Computed values

NbMo$_2$Se$_6$ [Cm, #8] | rVV10 | formation energy from the elements: -0.66 eV/atom
Ni$_2$SnSb [P$\bar{6}$m2, #187], neutral Sb-site vacancy (V$_{Sb}$), 32 atoms per supercell | mBEEF | DOS within ~0.4 eV of E$_F$: 0.508 states/eV per atom
Hg4SeS3 [Cm] | HSE06 | calculated VBM–CBM gap: 0.32 eV
Ta$_4$V$_5$WC$_5$ [P3m1, #156], substitutional B on the C site (B$_{C}$) (site 1 of 5), B doping level: 20% | PBEsol | DOS within ~0.4 eV of E$_F$: 0.508 states/eV per atom
Cu$_3$PS$_4$ [Pmn2$_1$, #31], substitutional Mn on the Cu site (Mn$_{Cu}$) (site 1 of 2), 1 out of 12 | mBEEF | cell spin magnetic moment: 4 Bohr magnetons | max. atomic spin moment m$_s$: 3.970 Bohr magnetons
WAl3 [C2/m] | HSE06 | DOS within ~0.4 eV of E$_F$: 0.109 states/eV per atom
SrAu$_4$CuGa$_2$ [R$\bar{3}$m, #166] | PBEsol (remark: without LO-TO splitting) | maximum zone-center phonon frequency (no LO-TO splitting): 191 cm-1
HfZr$_2$SiC$_4$ [P3m1, #156], (11$\bar{2}$0) surface plane, film 8.6 angstroms in thickness | LAK | calculated VBM–CBM gap: 0.77 eV